Calculated properties

formula; space group; system; theory; remark; result
Co13La6Sn; I4/mcm, no. 140; (101)-oriented surface, top layer La, then Co and Co; r2SCAN meta-GGA; -; workfunction 3.13 eV
chalcopyrite AgAlSe2; -; Ag vacancy; HSE06 hybrid DFT; -; "(0/-1) defect level above the top of the valence band 0.12 eV; (0/-1) defect level below the bottom of the conduction band 2.19 eV"
monoclinic O2Zr; P2_1/c, no. 14; defect pair of Mg at the Zr position and La at the Zr position; PBE0; "the host may rearrange around La_Zr–Mg_Zr(0); the host may rearrange around La_Zr–Mg_Zr(-1)"; (0/-1) defect level above the top of the valence band 1.33 eV
N10Si7Sr; Pc, no. 7; N vacancy, site 2a at 0.63 0.13 0.3, in the growth that favours it most; r²SCAN with HSE06 band edges; further charges may be stable; "E_form at the VBM (q = +3) -2.43 eV; E_form at the VBM (q = +2) -0.97 eV; E_form at the VBM (q = +1) 0.00 eV; E_form at the VBM (q = 0) 2.97 eV; E_form at the VBM (q = -1) 6.21 eV; E_form at the VBM (q = -2) 10.66 eV"